Q: What does r²SCAN+rVV10 give for Rh1 S8 Sb3 (R-3m, No. 166)?
A: The bulk modulus is 39 GPa.